Computed values

r²SCAN-L predicts that a neutral F interstitial in TlIrCrO6 (P312) (27-atom cell, from the pure elements) (remark: doubtful: it includes the strain energy of another functional's geometry) has a defect formation energy of 0.62 eV.

PBEsol predicts that NiCu5(11-20) (#164) (3.8 Å slab) (remark: doubtful) has a mean density of states in a window of roughly ±0.2 eV centred on EF of 0.540 states/eV per atom.

BEEF-vdW predicts that SmCoGa5 (#123) (remark: not the ground state) has a mean density of states in a window of roughly ±0.4 eV centred on EF of 1.156 states/eV per atom, a spin polarisation in the vicinity of the Fermi level of 66.11 % and a max. atomic spin moment ms of 5.398 Bohr magnetons.

PBEsol gives TaW3Mo4 (#71) (remark: without LO-TO splitting) an ω_max(Γ) of 252 cm-1.

PET-OMAD-S (machine-learned potential) gives a Zn atom occupying a Ga lattice site in YAu2Ga2 (#139) (1 out of 10) a substitutional energy of 0.16 eV.

MACE-MPA-0 (machine-learned potential) gives a neutral H interstitial in Be12Au (#139) (Au-rich environment, 52 atoms per supercell) a defect formation energy of 0.95 eV.

r²SCAN+rVV10 gives Mn substituting for Al in γ′-Ni3Al (Pm-3m) (1 in 8) a mean density of states in a window of roughly ±0.4 eV centred on EF of 0.618 states/eV per atom, a spin polarisation in the vicinity of the Fermi level of -42.83 %, a M_tot per cell of 12.26 Bohr magnetons and a max. atomic spin moment ms of 3.656 Bohr magnetons.

MS-PBEl gives a neutral Zr vacancy in Zr2VCo3 (R-3m) (24-atom cell) a mean density of states in a window of roughly ±0.4 eV centred on EF of 0.823 states/eV per atom.

r²SCAN gives a Pb atom occupying a Sn lattice site in LaAg4Sn (#216) (12.5% Pb substitution) a cell parameter a of 8.033 angstrom, an average distance from the dopant site to its 16 nearest neighbors of 3.379 angstrom and a relative change in volume per atom of 0.282 %.

HSE06 predicts that the (10-11) surface of IrCo (P-3m1) (4.4 Å film) (remark: doubtful: it includes the strain energy of another functional's geometry) has an E_surf of 2.63 J/m^2.

PBEsol predicts that ordered Mn8Si0.5Ge0.5 (#12) has a computed bandgap of 0.00 eV.

HISS+SOC gives the (10-10) surface of Co2Ga2Ge (P-3m1) (3.4 Å film) (remark: doubtful: the cells may be in different spin or electronic states, so their differences needn't come from the stated change) an electron work function of 4.46 eV.

LDA gives the neutral B vacancy (site 5 of 5) in Ga2B5P6Sb (#160) (42-atom simulation cell, with respect to the elemental phases) (remark: doubtful: it includes the strain energy of another functional's geometry) a defect formation energy of 1.10 eV.

r²SCAN50 gives Ga6Al9As2P10Sb3 (#1) (pair in the far arrangement) (remark: doubtful: it includes the strain energy of another functional's geometry) a defect–defect interaction energy (negative if attractive) of 0.018 eV.

PBEsol predicts that IrPtNi2Al4 (#107) has a mean density of states in a window of roughly ±0.2 eV centred on EF of 0.452 states/eV per atom, a VRH shear modulus G of 61.66 GPa, an E_VRH of 167.3 GPa, an elastic tensor component C11 of 305.1 GPa, an elastic tensor component C12 of 100.6 GPa and an elastic tensor component C13 of 179.7 GPa.

r²SCAN gives a neutral Pt-on-Si antisite (next to 3 Ir, 1 Pt and 5 Zr) in Zr2IrPtSi2 (#31) (periodic cell with 24 atoms) a maximum change in position of a host atom of 0.170 angstrom.

vdW-DF3-opt2 gives an In atom occupying a Hf lattice site (next to 6 S) in a sheet of Hf2SnS5Se (1 out of 6) an electron work function of 6.64 eV.

PBEsol predicts that a Si atom occupying an As lattice site in In2AlN2As (#156) (1 out of 4) has a mean density of states in a window of roughly ±0.4 eV centred on EF of 0.123 states/eV per atom.

r²SCAN+D3(BJ) gives a neutral Zr-on-Sr antisite in Sr2ZrAlO6 (Fm-3m) (30-atom cell, from the pure elements) a defect formation energy of -3.92 eV.

PBEsol gives a thin (100)-oriented layer of V2WSi2 (~10 Å thick, indexed on the ordered crystal's axes, outermost V replaced by Nb) an electron work function of 4.31 eV.

EAM (force field) predicts that CoNi3Cu3 (R3m) has a lowest q = 0 optical phonon frequency ν_opt (minus sign if imaginary) of 55.91 cm-1.

r²SCAN+D3(BJ)-ATM+SOC predicts that W2P3 (C2/m) has a mean density of states in a window of roughly ±0.2 eV centred on EF of 0.309 states/eV per atom.

r²SCAN+D3(BJ)-ATM predicts that La3Pt2Ge4(010) (#12) (4.3 Å slab) has a mean density of states in a window of roughly ±0.2 eV centred on EF of 0.758 states/eV per atom.

r²SCAN predicts that HfCo6Zn5(010) (#65) (12.2 Å slab) (remark: doubtful: the cells may be in different spin or electronic states, so their differences needn't come from the stated change) has a mean density of states in a window of roughly ±0.2 eV centred on EF of 0.872 states/eV per atom.